DFT results

compound	case	functional	remark	E_seg relative to a substitutional site in bulk Mo (negative if bound) [eV]
Pt solute at the Σ17 (530)[001] symmetrical tilt GB in bcc Mo	one solute per 0.87 nm² of GB, occupying the most loosely packed Mo site	r2SCAN	this method missed its lab check	-0.87